First-principles data

calcium zirconium iridium oxide (CaZr₂IrO₈) [Cmmm, #65], 193Ir Mössbauer spectrum | r2SCAN | quadrupole splitting (Ir): 2.42 mm/s | field gradient Vzz (Ir): 15.3 ×10²¹ V/m² | field gradient's asymmetry (Ir): 0.40
Cu-Au-Zn compound Cu₃AuZn₂ [C2/c, #15] | r2SCAN | field gradient Vzz (Au): 9.40 ×10²¹ V/m² | field gradient's asymmetry (Au): 0.05 | quadrupole coupling size (Au): 124 MHz | highest NQR line (Au): 62.2 MHz
V-Mn-Ni compound V₄MnNi₁₅ [P4/mmm, #123] | r2SCAN with spin–orbit coupling | magnetic anisotropy constant: -0.065 MJ/m³ | magnetic anisotropy energy: -0.030 meV per magnetic atom
spinel zinc iron oxide | B3LYP | calculated least direct gap: 2.81 eV [expt.: smallest direct gap 2.33 eV (spinel, ceramic, optical, partially inverted spinel, diffuse reflectance)]